Calculated properties

Calculations on InS (space group P63/mmc) with PBE+D3(BJ) yield a formation energy per atom of -0.61 eV/atom. Measurements on InS (Pnnm) find a formation enthalpy of -33.6 kcal/mol (298 K, combustion calorimetry). Calculations on Zr3TiRe8 (space group P3m1) with PET-OMat-S (machine-learned potential) yield a formation energy per atom of -0.34 eV/atom. Calculations on ordered In0.8Al0.2Sb0.2As0.8 (space group P1) with DFT (PBE) yield a formation energy per atom of -0.25 eV/atom. With revPBE, we obtain for In2ScGaO6 (space group R3) (remark: doubtful: it includes the strain energy of another functional's geometry) a formation energy per atom of -1.92 eV/atom. Calculations on Zn2SSe (space group Cm) with DFT (PBEsol) yield a formation energy per atom of -0.74 eV/atom. With DFT (PBEsol), we obtain for CsSnI2Br perovskite (space group P4/mmm) a formation energy per atom of -1.20 eV/atom. Calculations on LuNbO4 (space group P21) with DFT (PBEsol) (remark: doubtful: it includes the strain energy of another functional's geometry) yield a formation energy per atom of -3.20 eV/atom. Calculations on spinel SiGe2N4 with MACE-MPA-0 (machine-learned potential) yield a formation energy per atom of -0.26 eV/atom. Calculations on In3Sn (space group I4/mmm) with DFT (r2SCAN) (remark: doubtful: it includes the strain energy of another functional's geometry) yield a formation energy per atom of 0.07 eV/atom. Calculations on Ti3Pb (space group P63/mmc) with r2SCAN+rVV10 (remark: doubtful: it includes the strain energy of another functional's geometry) yield a formation energy per atom of -0.11 eV/atom. Calculations on Co3Cu (space group Pm-3m) with AM05 (remark: doubtful: it includes the strain energy of another functional's geometry) yield a formation energy per atom of 0.17 eV/atom. With DFT (PBE), we obtain for TiMoN2 (space group P-6m2) (remark: doubtful: it includes the strain energy of another functional's geometry) a formation energy per atom of -1.10 eV/atom.